Calculated properties

Calculations on the reaction ZrCp(NMe2)3 → C11H22N3Zr* + H* (by C-H scission; ZrCp(NMe2)3 = (cyclopentadienyl)tris(dimethylamido)zirconium) at a full inhibitor layer of aniline (bound by aniline → C6H6N* + ½ H2; 2.0 per nm²), less one molecule per cell, on clean (110) facet of W (slab cell with a surface area of 1.48 nm²) with rev-vdW-DF2//r2SCAN+rVV10 (remark: not checked against measurements) yield an ETS − E(separated reactants) of -0.97 eV, a reaction barrier from the adsorbed state of 0.27 eV, a TS energy on the inhibited surface relative to that on the uninhibited surface, each at its best site of 1.99 eV and a reaction energy before product desorption, relative to the separated reactants of -2.11 eV.
With r²SCAN, we obtain for bcc Mo(211) with one adsorbed Al atom per cell (146 Å² surface cell) (remark: not checked against measurements) a fraction of reflected electrons with conserved in-plane wavevector of 0.66 and a R_inter (fraction of electrons reflected into another band) of 0.29.